First-principles data

r2SCAN + one-dimensional multiphonon theory with HSE06 coupling gives B on C's site in 3C-SiC (space group F-43m) (net spin 1 μB at charge 0 and 0 μB at charge -1) (remark: from an extrapolated curve; near or past the s-wave limit, so it only shows fast capture; such values missed their lab check badly, and real capture can be far faster) a σp (direct multiphonon, 300 K, q = -1) of 2.3e-13 cm².